Computed values

Compound	Case	Method	Remark	Result
V_O near the a-SiO2/a-InGaZnO4 interface, model 2	distance to interface 2 = 4.4 Å, in a-InGaZnO4, nearest neighbors 1 × Ga, 1 × In, 1 × Zn	DFT-HSE06	one site in one model; one charge is only metastable; the glass itself may hold the carrier; the defect moves or rebonds away from this site; not converged with the cell's size; a lower structure may be missing; this method missed its lab check	transition level above valence band of amorphous InGaZnO4 (+2/0) 3.22 eV; transition level below conduction band of amorphous InGaZnO4 (+2/0) -0.60 eV; transition level above valence band of amorphous SiO2 (+2/0) 3.97 eV; transition level below conduction band of amorphous SiO2 (+2/0) 3.50 eV
V_O with added H near the a-Al2O3/a-InGaZnO4 interface	depth in a-Al2O3 = 1.2 Å, relative to interface 1	TASK	one site in one model; the glass itself may hold the carrier; the passivant doesn't stay bonded at the defect; includes a wider rearrangement of the stack; the same calculation in HSE06 missed its lab check	transition level above valence band of amorphous InGaZnO4 (+3/+1) 2.15 eV